| compound | system | theory | remark | minimum segregation energy over all sites, relative to a substitutional site in bulk WSi2 (negative if bound) [eV] |
|---|---|---|---|---|
| Ru substituting for W at the (103)[010] symmetric tilt grain boundary in C11b WSi2 | one solute atom per 1.00 nm² | RPBE | not checked against measurements | -0.46 |